the reaction Al(CH2CHCH2)I2* → AlI2* + CH2CHCH2* on Al/Ir-terminated IrAl(110) | optB88-vdW//rev-vdW-DF2 (remark: the same calculation in rev-vdW-DF2 missed its lab check) | activation energy from the adsorbed reactant: 0.88 eV | apparent activation barrier, referenced to the gas-phase reactant: -2.68 eV
CHCHCHCCH* decomposition to CHCHCCH* + CH* on an Si-terminated IrSi(011) slab with axes labelled so that b < a < c | rev-vdW-DF2 (remark: this method missed its lab check) | activation energy from the adsorbed reactant: 1.48 eV
reaction (Cp)* → cyclo[CCHCHCHCH]* + H* on Rh(111) precovered with 9.9 O per nm², 1.01 nm² surface supercell | optB88-vdW//rev-vdW-DF2 (remark: the same calculation in rev-vdW-DF2 missed its lab check on clean surfaces' barriers; the layer rearranges into a higher form than its reference, and a lower one may exist; the search may have missed a lower arrangement of the layer) | activation energy from the adsorbed reactant: 1.58 eV | ETS − E(separately adsorbed products): 0.32 eV | ΔETS relative to the clean surface (gas-phase reference for both): 1.70 eV
the reaction chd* → cyclo[CH2CHCHCHCHCH]* + H* on Ru(0001) precovered with 1.9 (EtCp) per nm², 1.59 nm² cell, chd: 1,3-cyclohexadiene | RPBE//rev-vdW-DF2 | activation energy from the adsorbed reactant: 0.57 eV
elementary step MoO₂* → MoO* + O* on β-Mo₂N(001) (Mo/N termination) | optB88-vdW//rev-vdW-DF2 (remark: the same calculation in rev-vdW-DF2 missed its lab check) | activation energy from the adsorbed reactant: 1.82 eV
AlH₃F(a) → AlH₂F(a) + H(a) on the Al-terminated (100) face of RuAl | RPBE//rev-vdW-DF2 | activation energy from the adsorbed reactant: 0.93 eV
the reaction Si2H6* → 2 SiH3* on Ru/Si-terminated CsCl-type RuSi(110) | r2SCAN+rVV10//rev-vdW-DF2 (remark: the same calculation in rev-vdW-DF2 missed its lab check; an adsorbate has partly split; it probably has a faster way to split) | activation energy from the adsorbed reactant: 1.08 eV
the reaction CH3CH2C(O)CHCCHCH* → CH3CH2C(O)CHCCHC* + H* on Ir(211) | RPBE//rev-vdW-DF2 | activation energy from the adsorbed reactant: 1.01 eV